Simulation summary

When Si-Si bond scission by HF$_2$⁻(aq) in Si(OSiH$_3$)(SiH$_3$)$_2$-SiH$_3$ (a molecular model of Si under native oxide) (3 extra explicit H2O, [etchant] = 1 M, direct route, no adduct) is calculated with r2SCAN-D4/SMD//B3LYP-D4 (remark: this method missed its lab check; B3LYP-D4 and ωB97M-V disagree, so the saddle may be misplaced; a lower path may exist), the Gibbs free energy of activation ΔG‡ at 25 °C for the greatest climb from the reactants or any previously reached minimum is 97.1 kJ mol⁻¹ and the lg(k/s⁻¹) per bond from Eyring theory at 25 °C and c(etchant) = 1 mol/L is -4.2.
When the Pt(111)/wz-Al$_{0.67}$Sc$_{0.33}$N(0001)/Pt(111) heterostructure under short-circuit conditions (8 cation planes thick, ordered alloy with zigzag chains of the rarer cation, fcc Pt strained to fit the film, abrupt single-domain model, with 1/3 H added for each outermost cation at its top interface) is calculated with spin-polarized r2SCAN+rVV10 on geometries relaxed without spin (remark: not checked against measurements), the up-polarity energy with respect to down polarity is 0.21 J/m2.
When the aqueous cleavage of the Si-O bond of Si(C3H7)(OH)2-OSiH3 (a cluster model of a low-k film or a silane's monolayer) by water (3 further explicit waters, in pure water, associative path) is calculated with ωB97M-V/SMD//B3LYP-D4 (remark: this method missed its lab check), the reactant complex (RC) electronic energy relative to infinitely separated reactants is -38.8 kJ mol⁻¹, the electronic energy change from the isolated reactants to the first TS (silicon–oxygen bond formation and 2 hydrogen transfers) is 45.5 kJ mol⁻¹, the E$_{el}$(adduct intermediate) − E$_{el}$(separated reactants) is 41.5 kJ mol⁻¹, the electronic energy of the second transition state (Si–O bond breaking with 2 hydrogen transfers) with respect to the isolated reactants is 54.1 kJ mol⁻¹ and the ΔE$_{elec}$ of the product complex vs. separated reactants is -24.3 kJ mol⁻¹.
When Al(C2H5)3 adsorbed on Al-terminated RuAl(100) is calculated with detailed balance with unit sticking on optB88-vdW//rev-vdW-DF2 (remark: the same calculation in rev-vdW-DF2 missed its lab check on binding energies), the log10(k$_{des}$/s⁻¹) at 200 °C is 2.0, the log10(k$_{des}$/s⁻¹) at 300 °C is 5.0 and the log10(k$_{des}$/s⁻¹) at 400 °C is 7.1.
When Fe on Ga's site in InGaZnO4 in P2/m (Ga and Zn ordered in rows, charge +1, spin 2, about Cs symmetry, nucleus: Ga with 4 O at 1.87 to 1.91 Å, 3.1 Å from the atom with the most spin) is calculated with DD-PBE0 on HSE06 geometries (remark: the isotropic part lacks core polarization), the isotropic hyperfine parameter a(⁶⁹Ga) is 7.79 MHz and the dipolar hyperfine coupling T(⁶⁹Ga) (A∥ = A$_{iso}$ + 2T) is 0.96 MHz.
When Sn-doped t-HfO$_2$ (P42/nmc) with 3.12% cation substitution and 3.12% of O sites vacant, the vacancies left uncompensated (zero external stress, random alloy modelled by one Hf$_{31}$SnO$_{62}$ SQS) is calculated with DFT (PBEsol) (remark: the same calculation in r2SCAN+rVV10 missed its lab check; the tetragonal cell has distorted in this method), the relative energy with respect to the ferroelectric Pca2_1 phase is 37.2 meV per formula unit.
When the Si-N cleavage reaction in silicon nitride wet etching by aqueous NH$_2$O⁻ (model cluster Si(NH$_2$)$_2$F-NHSiH$_3$) (3 added explicit waters, c(etchant) = 1 mol/L, along the associative path) is calculated with LC-ωPBE-D3(BJ)/SMD//B3LYP-D4 (remark: this method missed its lab check; probably overstates the barrier, as another protonated group would leave first; ωB97M-V's Si-N barriers are far below those from measured etch rates), the Gibbs energy of activation at 25 °C taken as the largest increase from the reactants or any preceding minimum on or off the reaction path is 62.2 kJ mol⁻¹ and the lg(k/s⁻¹) per bond from Eyring theory at 25 °C and c(etchant) = 1 mol/L is 1.9.
When an m-Hf$_{0.5}$Zr$_{0.5}$O$_2$ ($\bar{1}$11) slab in vacuum (P21/c, 6 cation layers) (2×1 slab model, Hf and Zr on alternating atomic planes, nothing adsorbed) is calculated with r2SCAN+rVV10 (remark: not checked against measurements), the mean Bader charge of the cations in cation layer 1, counted inward from the surface and averaged over the two faces is 2.63 e, the mean Bader charge of the cations in cation layer 2, counted inward from the surface and averaged over the two faces is 2.67 e and the mean Bader charge of the cations in cation layer 3, counted inward from the surface and averaged over the two faces is 2.67 e.
When the gas-phase ion-pair formation e⁻ + Sn(vinyl) → Sn⁺ + C2H3⁻ + e⁻ is calculated with B2GP-PLYP-D3(BJ)//ωB97X-D3(BJ) (remark: not checked against measurements), the 0 K thermochemical threshold energy is 9.15 eV.
When the elementary step SiH$_3$OC(CH$_3$)(CHC(CH$_3$)(O))(ads) → acac(ads) + SiH$_3$(ads) on the Ru(10$\bar{1}$5) surface (acac: acetylacetonate) is calculated with optB88-vdW//rev-vdW-DF2 (remark: the same calculation in rev-vdW-DF2 missed its lab check; it probably has a faster way to split; only an estimate, as no saddle converged; a reactant or product has no intact minimum), the transition-state energy referenced to the vapor-phase reactant is -2.05 eV.
We ran r2SCAN+rVV10 on a slab model of the orthorhombic Pca21 HfO$_2$ (001) surface (free-standing, 6 cation layers) (bulk polarization along c, both surfaces with 3 H$_2$O adsorbed apiece per 26 Å² cell, surface polarity assigned as cleaved) (remark: not checked against measurements; the film left that phase as it relaxed, and what it became depends on the search) and found that its mean cation q$_{Bader}$ (cation layer 1 from the +P face) is 2.66 e, its mean cation q$_{Bader}$ (cation layer 2 from the +P face) is 2.65 e, its mean cation q$_{Bader}$ (cation layer 3 from the +P face) is 2.65 e, its mean cation q$_{Bader}$ (cation layer 4 from the +P face) is 2.65 e, its mean cation q$_{Bader}$ (cation layer 5 from the +P face) is 2.65 e and its mean cation q$_{Bader}$ (cation layer 6 from the +P face) is 2.66 e.
We ran HSE06 hybrid DFT on a $\mathrm{N_{Ga}}$ center in wurtzite gallium(III) nitride (charge -1, spin 1/2, about Cs symmetry, nucleus: Ga with 4 N at 1.92 to 1.99 Å, 2.75 Å from the atom with the most spin, mean of 2 alike) (remark: the isotropic part lacks core polarization) and found that its isotropic hyperfine parameter a(⁶⁹Ga) is 176 MHz and its dipolar hyperfine coupling T(⁶⁹Ga) (A∥ = A$_{iso}$ + 2T) is 10.1 MHz.
When the gas-phase ion-pair formation e⁻ + PhPO3H2 → C6H6O2P⁺ (SMILES O=[P](O)c1ccccc1) + OH⁻ + e⁻ (parent molecule: phenylphosphonic acid) is calculated with PBE0-D3(BJ)//ωB97X-D3(BJ) (remark: not checked against measurements), the 0 K thermochemical threshold energy is 10.23 eV.
We ran ωB97M(2)//PBE0-D3(BJ) on the gas-phase reaction SeH(NEt2) → Se + HNEt2 (remark: not checked against measurements; the products need a change of spin) and found that its enthalpy of activation at 298 K (one step) is 136.3 kJ mol⁻¹.
When the ligand redistribution Nb(CH$_3$)$_3$Cl$_2$(g) + Si$_2$H$_6$(g) → NbH(CH$_3$)$_3$Cl(g) + SiH$_3$SiH$_2$Cl(g) is calculated with PW6B95-D3(BJ)//ωB97X-D3(BJ) (remark: not checked against measurements), the ΔH$_r$(T = 298 K) is 83.1 kJ mol⁻¹.
When the (110) antiphase domain boundary with a lateral shift in silicon carbide (SiC) in F$\bar{4}$3m (after in-plane rigid-body translation from the ideal configuration) is calculated with r2SCAN meta-GGA (remark: not checked against measurements), the fault energy per unit area is 1680 mJ/m².